DFT results

r²SCAN with HSE06 band edges run on monoclinic GeO4Sr2 (space group P21/c, monoclinic), vanadium atom occupying a germanium lattice site finished: (0/+) level relative to the valence band maximum = 3.95 eV, (0/+) level's depth below the conduction band minimum = 1.57 eV, (-/0) level relative to the valence band maximum = 4.83 eV, (-/0) level's depth below the conduction band minimum = 0.69 eV
r²SCAN with HSE06 band edges run on Cu8SiSe6 (space group Pmn21), Ni on Cu's site, site 4b at 0.19 0.0 0.21 (remark: further charges may be stable; By its imaginary polar vibration the perfect crystal would distort at 0 K, and these numbers are for the undistorted form) finished: (-/0) level relative to the valence band maximum = 1.00 eV, (-/0) level's depth below the conduction band minimum = 0.29 eV
hybrid DFT (HSE06) run on CaWO4 (space group I41/a), interstitial W finished: (3+/4+) level relative to the valence band maximum = 2.04 eV, (3+/4+) level's depth below the conduction band minimum = 3.64 eV, (2+/3+) level relative to the valence band maximum = 2.34 eV, (2+/3+) level's depth below the conduction band minimum = 3.34 eV, (+/2+) level relative to the valence band maximum = 3.47 eV, (+/2+) level's depth below the conduction band minimum = 2.21 eV
hybrid DFT (HSE06) run on rhombohedral AlH6K2Li (space group R-3m, rhombohedral), antisite potassium on the lithium sublattice finished: (0/2+) level relative to the valence band maximum = 0.94 eV, (0/2+) level's depth below the conduction band minimum = 2.74 eV
DD-RSH-CAM run on monoclinic As2Rh (space group P21/c, monoclinic), germanium atom occupying an arsenic lattice site, site 4e at 0.16 0.13 0.82 finished: (-/0) level relative to the valence band maximum = 0.00 eV, (-/0) level's depth below the conduction band minimum = 0.50 eV
hybrid DFT (HSE06) run on K-phase NO2SiY (space group C2/c, monoclinic), carbon atom occupying a nitrogen lattice site, site 8f at 0.04 0.05 0.87 (remark: By its imaginary polar vibration the perfect crystal would distort at 0 K, and these numbers are for the undistorted form) finished: (2+/3+) level relative to the valence band maximum = 1.31 eV, (2+/3+) level's depth below the conduction band minimum = 4.46 eV, (-/0) level relative to the valence band maximum = 2.32 eV, (-/0) level's depth below the conduction band minimum = 3.45 eV
DD-RSH-CAM run on α-AlAsO4, antisite arsenic on the aluminum sublattice (remark: further charges may be stable) finished: (0/2+) level relative to the valence band maximum = 4.63 eV, (0/2+) level's depth below the conduction band minimum = 4.65 eV
r²SCAN with HSE06 band edges run on Y3Ga5O12 (space group Ia-3d), Zr on Y's site (remark: further charges may be stable) finished: (0/+) level relative to the valence band maximum = 4.49 eV, (0/+) level's depth below the conduction band minimum = 0.86 eV
r²SCAN with HSE06 band edges run on hexagonal BBa3O3P (space group P63/mmc, hexagonal), fluorine atom occupying an oxygen lattice site finished: (-/+) level relative to the valence band maximum = 1.92 eV, (-/+) level's depth below the conduction band minimum = 0.35 eV
DFT (r2SCAN) run on bixbyite In2O3, complex of a magnesium atom occupying an indium lattice site and a molybdenum atom occupying an indium lattice site finished: (+/2+) level relative to the valence band maximum = 1.45 eV
hybrid DFT (HSE06) run on zinc-blende GeSi, hydrogen in an interstitial position, an ordered alloy finished: (-/+) level relative to the valence band maximum = 0.49 eV, (-/+) level's depth below the conduction band minimum = 0.60 eV
r²SCAN with HSE06 band edges run on monoclinic CCl2N2Sr2 (space group C2/m, monoclinic), sulfur atom occupying a chlorine lattice site finished: (0/+) level relative to the valence band maximum = 0.28 eV, (0/+) level's depth below the conduction band minimum = 5.19 eV, (-/0) level relative to the valence band maximum = 1.34 eV, (-/0) level's depth below the conduction band minimum = 4.12 eV
r²SCAN with HSE06 band edges run on calcite-type BInO3 (space group R-3c, rhombohedral), beryllium atom occupying a boron lattice site (remark: further charges may be stable) finished: (-/0) level relative to the valence band maximum = 1.63 eV, (-/0) level's depth below the conduction band minimum = 3.07 eV
r²SCAN with HSE06 band edges run on monoclinic O4WZn (space group P2/c, monoclinic), zinc vacancy defect finished: (2+/3+) level relative to the valence band maximum = 0.58 eV, (2+/3+) level's depth below the conduction band minimum = 3.81 eV
r²SCAN with HSE06 band edges run on monoclinic Ca3O9Si2Zr (space group P21/c, monoclinic), calcium vacancy defect, site 4e at 0.36 0.08 0.39 finished: (2-/-) level relative to the valence band maximum = 1.86 eV, (2-/-) level's depth below the conduction band minimum = 4.48 eV
hybrid DFT (HSE06) run on rhombohedral Cd4SeTe3 (space group R3m, rhombohedral), selenium vacancy defect (remark: further charges may be stable) finished: (0/2+) level relative to the valence band maximum = 0.87 eV, (0/2+) level's depth below the conduction band minimum = 0.32 eV